Calculated properties

zincite (ZnO), Al–vacancy defect pair (Al_Zn–Vac_Zn), charge 0, spin 1/2, about C1 symmetry, nucleus: Zn with 4 O at 1.93 to 2.01 Å, 2.01 Å from the atom with the most spin
functional: PBEsol on HSE06 geometries
quadrupole coupling eQVzz/h of ⁶⁷Zn: 9.11 MHz
net spin on the atom (in its Voronoi cell): 0.016 electrons

monoclinic InGaZnO4 (P2/m, no. 10), Li on the Zn site, Ga and Zn ordered in rows, charge +1, spin 1, about C1 symmetry, nucleus: Zn with 4 O at 1.94 to 1.98 Å, 2.54 Å from the atom with the most spin
functional: DD-PBE0 on HSE06 geometries
quadrupole coupling eQVzz/h of ⁶⁷Zn: -7.04 MHz
net spin on the atom (in its Voronoi cell): 0.008 electrons